dissociative ionization of gaseous VOBr₂ into VBr₂ + O⁺ + 2 e⁻ by electron impact | B2GP-PLYP-D3(BJ)//ωB97X-D3(BJ) (remark: not checked against measurements) | thermochemical threshold energy at 0 K: 19.85 eV
gas-phase ion-pair formation e⁻ + MoCp2Br → MoCp2⁺ + Br⁻ + e⁻ | r2SCAN-D4//ωB97X-D3(BJ) (remark: not checked against measurements) | thermochemical threshold energy at 0 K: 5.54 eV
e + MnCl(CO) → CO + MnCl+ + 2e (dissociative ionization, gas phase) | ωB97M-V//ωB97X-D3(BJ) (remark: not checked against measurements) | thermochemical threshold energy at 0 K: 8.36 eV
e + MoH₂ → H + MoH+ + 2e (dissociative ionization, gas phase) | r2SCAN-D4//ωB97X-D3(BJ) (remark: not checked against measurements) | thermochemical threshold energy at 0 K: 10.29 eV
the gas-phase dissociative electron attachment e⁻ + LaHCl2 → LaHCl⁻ + Cl | CCSD(T)//ωB97X-D3(BJ) (remark: not checked against measurements; spin-contaminated) | thermochemical threshold energy at 0 K: 4.11 eV
the gas-phase dissociative ionization e⁻ + SnH(NH2)3 → SnH(NH2)2 + NH2⁺ + 2 e⁻ | PBE0-D3(BJ)//ωB97X-D3(BJ) (remark: not checked against measurements) | thermochemical threshold energy at 0 K: 14.09 eV
the gas-phase dissociative electron attachment e⁻ + La(iPr-fmd) → La⁻ + iPr-fmd, iPr-fmd: N,N'-diisopropylformamidinato | ωB97M-V//ωB97X-D3(BJ) (remark: not checked against measurements; a ground state's spin is unsure; an atom's spin-orbit lowering may be too small) | thermochemical threshold energy at 0 K: 4.29 eV
dissociative (e,2e) reaction of gas-phase GaF leading to F⁺ and atomic Ga | PBE0-D3(BJ)//ωB97X-D3(BJ) (remark: not checked against measurements) | thermochemical threshold energy at 0 K: 23.26 eV
gas-phase dissociative electron attachment e⁻ + 4-MeOC6H4NH2 → C6H6NO⁻ (SMILES Nc1ccc([O])cc1) + CH3, parent molecule: 4-methoxyaniline | PBE0-D3(BJ)//ωB97X-D3(BJ) (remark: not checked against measurements) | thermochemical threshold energy at 0 K: 0.73 eV
gas-phase ion-pair formation e⁻ + HfMe(NMe2) → Hf(NMe2)⁺ + CH3⁻ + e⁻ | PBE0-D3(BJ)//ωB97X-D3(BJ) (remark: not checked against measurements; the spin-orbit correction may lower a closed shell slightly too much) | thermochemical threshold energy at 0 K: 8.94 eV
process e⁻ + Ni(O₂CH) → Ni⁻ + O₂CH (DEA, gas phase) | ωB97M-V//ωB97X-D3(BJ) (remark: not checked against measurements) | thermochemical threshold energy at 0 K: 3.15 eV
gas-phase ion-pair formation e⁻ + InMe2(CH2SiMe3) → InMe(CH2SiMe3)⁺ + CH3⁻ + e⁻ | ωB97M-V//ωB97X-D3(BJ) (remark: not checked against measurements) | thermochemical threshold energy at 0 K: 8.29 eV
electron-impact ion-pair formation from gas-phase GeHF giving GeF⁺ and H⁻ | B2GP-PLYP-D3(BJ)//ωB97X-D3(BJ) (remark: not checked against measurements) | thermochemical threshold energy at 0 K: 9.71 eV
the gas-phase ion-pair formation e⁻ + AlMe(OH)2 → AlMe(OH)⁺ + OH⁻ + e⁻ | CCSD(T)//ωB97X-D3(BJ) (remark: not checked against measurements) | thermochemical threshold energy at 0 K: 10.41 eV
e + RhFCl → Cl + RhF+ + 2e (dissociative ionization, gas phase) | PBE0-D3(BJ)//ωB97X-D3(BJ) (remark: not checked against measurements) | thermochemical threshold energy at 0 K: 12.68 eV
gas-phase dissociative electron attachment e⁻ + GeCl3(dmp) → GeCl2(dmp) + Cl⁻, dmp: 3-dimethylaminopropyl | B2GP-PLYP-D3(BJ)//ωB97X-D3(BJ) (remark: not checked against measurements) | thermochemical threshold energy at 0 K: 0.22 eV
loss of I⁻ from AlFI₂ on gas-phase electron attachment to leave neutral AlFI | r2SCAN-D4//ωB97X-D3(BJ) (remark: not checked against measurements) | thermochemical threshold energy at 0 K: 0.32 eV
the gas-phase dissociative ionization e⁻ + MoCl3(NEtMe) → MoCl3⁺ + NEtMe + 2 e⁻ | ωB97M-V//ωB97X-D3(BJ) (remark: not checked against measurements) | thermochemical threshold energy at 0 K: 11.91 eV
O atom elimination from OsO₃ upon gas-phase electron capture to leave the OsO₂⁻ anion | ωB97M-V//ωB97X-D3(BJ) (remark: not checked against measurements) | thermochemical threshold energy at 0 K: 3.00 eV
e + ZnFCl → Cl + ZnF+ + 2e (dissociative ionization, gas phase) | CCSD(T)//ωB97X-D3(BJ) (remark: not checked against measurements) | thermochemical threshold energy at 0 K: 13.78 eV
gas-phase dissociative ionization e⁻ + AlH(OSiMe3) → AlH + OSiMe3⁺ (rearranged) + 2 e⁻ | PBE0-D3(BJ)//ωB97X-D3(BJ) (remark: not checked against measurements) | thermochemical threshold energy at 0 K: 10.29 eV
gas-phase ion-pair formation e⁻ + ZnEt(OEt) → ZnEt⁺ + OEt⁻ + e⁻ | r2SCAN-D4//ωB97X-D3(BJ) (remark: not checked against measurements) | thermochemical threshold energy at 0 K: 9.07 eV
gas-phase dissociative electron attachment e⁻ + YH(NHMe)2 → Y(NHMe)2⁻ + H | CCSD(T)//ωB97X-D3(BJ) (remark: not checked against measurements) | thermochemical threshold energy at 0 K: 2.10 eV
the gas-phase dissociative electron attachment e⁻ + SiMe2(NEt2) → SiMe(NEt2) + CH3⁻ | CCSD(T)//ωB97X-D3(BJ) (remark: not checked against measurements) | thermochemical threshold energy at 0 K: 1.93 eV